Computed values

When an antimony interstitial (Sb$_\text{i}$) in InAl$_{2}$Sb$_{3}$ [Cc] (Δμ at the growth limit of lowest defect ΔH$_{f}$) is calculated with r2SCAN+rVV10 with HSE06 band edges (remark: further charges may be stable), the formation energy (E$_{F}$ = E$_{g}$/2) is 3.18 eV.

When a nitrogen atom occupying an oxygen lattice site (N$_\text{O}$) in Na$_{4}$MgTeO$_{6}$ [C2] (Wyckoff 4c, x = 0.2, y = 0.65, z = 0.71, in the chemical potential limit that most favors the defect) is calculated with r2SCAN with HSE06 band edges, the formation energy (E$_{F}$ = E$_{g}$/2) is 3.65 eV.

When a cerium atom occupying a tin lattice site (Ce$_\text{Sn}$) in SnGe$_{3}$O$_{8}$ [Immm] (Δμ at the growth limit of lowest defect ΔH$_{f}$) is calculated with r2SCAN with HSE06 band edges, the formation energy (E$_{F}$ = E$_{g}$/2) is 2.67 eV.

When Cl on S's site in Sc4SeS5 [C2/m] (site 4i at 0.34 0 0.67, in the growth that favours it most) is calculated with r2SCAN with HSE06 band edges (remark: Its formation energy is below zero at every Fermi level, so either the crystal takes up this defect in bulk, or a competing phase that would limit it isn't listed), the formation energy (E$_{F}$ = E$_{g}$/2) is -1.37 eV.

We ran r2SCAN with HSE06 band edges on a lithium-on-indium antisite (Li$_\text{In}$) in LiInMo$_{3}$O$_{8}$ [P3m1] (Δμ at the growth limit of lowest defect ΔH$_{f}$) (remark: further charges may be stable) and found that its formation energy (E$_{F}$ = E$_{g}$/2) is 1.69 eV.

We ran r2SCAN with HSE06 band edges on an oxygen monovacancy (V$_\text{O}$) in SrGa$_{2}$Ge$_{2}$O$_{8}$ [P2$_{1}$/c] (Wyckoff site 4e at 0.02, 0.08, 0.31, growth conditions giving the lowest defect formation energy) (remark: further charges may be stable) and found that its formation energy (E$_{F}$ = E$_{g}$/2) is 0.73 eV.

We ran r2SCAN with HSE06 band edges on a fluorine atom occupying an oxygen lattice site (F$_\text{O}$) in silver tantalate (AgTaO$_{3}$) [R$\bar{3}$c] (assuming phase equilibrium with the bulk decomposition products) (remark: further charges may be stable) and found that its formation energy (E$_{F}$ = E$_{g}$/2) is 0.49 eV.

When an interstitial hydrogen atom (H$_\text{i}$) in calcium magnesium nitride (CaMg$_{2}$N$_{2}$) [P$\bar{3}$m1] (Δμ at the growth limit of lowest defect ΔH$_{f}$) is calculated with r2SCAN with HSE06 band edges (remark: further charges may be stable), the formation energy (E$_{F}$ = E$_{g}$/2) is 0.91 eV.

When a rhenium atom occupying a tungsten lattice site (Re$_\text{W}$) in WMoSe$_{4}$ [Cmm2] (Δμ at the growth limit of lowest defect ΔH$_{f}$) is calculated with r2SCAN+rVV10 with HSE06 band edges, the formation energy (E$_{F}$ = E$_{g}$/2) is 0.63 eV.

When interstitial O in beta-AgVO3 [Cm] (in equilibrium with the phases into which the crystal would decompose) is calculated with r2SCAN with HSE06 band edges, the formation energy (E$_{F}$ = E$_{g}$/2) is 1.92 eV.

When an oxygen interstitial (O$_\text{i}$) in Ca$_{2}$HfO$_{4}$ [Pbam] (Δμ at the growth limit of lowest defect ΔH$_{f}$) is calculated with r2SCAN with HSE06 band edges (remark: further charges may be stable), the formation energy (E$_{F}$ = E$_{g}$/2) is 1.07 eV.

When Sb on Ge's site in Ag2BeGeSe4 [I-4] (in the growth that favours it most) is calculated with r2SCAN with HSE06 band edges, the formation energy (E$_{F}$ = E$_{g}$/2) is 0.92 eV.

We ran r2SCAN with HSE06 band edges on an interstitial hydrogen atom (H$_\text{i}$) in Ruddlesden–Popper Sr$_{3}$Ti$_{2}$O$_{7}$ [I4/mmm] (Δμ at the growth limit of lowest defect ΔH$_{f}$) and found that its formation energy (E$_{F}$ = E$_{g}$/2) is 0.18 eV.

We ran r2SCAN+rVV10 with HSE06 band edges on interstitial S in Sb4Se3S3 [Pmc21] (in the growth that favours it most) and found that its formation energy (E$_{F}$ = E$_{g}$/2) is 1.00 eV.

We ran r2SCAN with HSE06 band edges on interstitial Te in Mg3TeO6 [R-3] (in the growth that favours it most) (remark: further charges may be stable) and found that its formation energy (E$_{F}$ = E$_{g}$/2) is 6.67 eV.

When an interstitial hydrogen atom (H$_\text{i}$) in Ti$_{3}$Sn$_{7}$O$_{20}$ [Cmmm] (Δμ at the growth limit of lowest defect ΔH$_{f}$) is calculated with r2SCAN with HSE06 band edges (remark: further charges may be stable), the formation energy (E$_{F}$ = E$_{g}$/2) is -0.18 eV.